crystal	case	theory	⁷⁵As nuclear quadrupole coupling constant [MHz]	integrated spin magnetization in the atom's Voronoi volume [electrons]
GaAs	(As_Ga–Vac_Ga) defect complex, charge -2, spin 1/2, about Cs symmetry, nucleus: As with 3 Ga at 2.47 to 2.51 Å and 1 As at 2.54 Å, 4.19 Å from the atom with the most spin, mean of 2 alike	DD-PBE0 on HSE06 geometries	112	0.135